Computed values

When a Ga atom (bonded to 4 O; 3.93 Å from the defect) at an O vacancy (charge +2; the missing O was bonded to 1 In, 2 Ga and 1 Zn; nearest metals Ga at 1.9 Å, Ga at 2.2 Å, Zn at 2.3 Å, In at 2.7 Å and Ga at 3.0 Å) in amorphous 2:3:1 indium-gallium-zinc oxide is calculated with r2SCAN (remark: not checked against measurements; a learned potential made the glass; without the cell's charged background, about 0.2 eV higher per unit of positive charge; with the core hole its sign may differ), the ΔE_B(Ga 1s, initial state) with respect to the pristine-film Ga average is -0.22 eV and the ΔE_B(Ga 1s, initial state) with respect to the same site in the defect-free cell is 0.33 eV.